DFT-HSE06 gives Cs4BaU3O12 in Im-3 a calculated VBM–CBM gap of 3.92 eV.

DFT-HSE06 predicts that Rb2LiScF6 in Fm-3m has a calculated VBM–CBM gap of 9.39 eV.

r2SCAN+rVV10 gives RbFe2TaS4 in Cm a calculated VBM–CBM gap of 1.09 eV.

r2SCAN+rVV10 predicts that KMg4BiP2 in R-3m has a calculated VBM–CBM gap of 1.55 eV.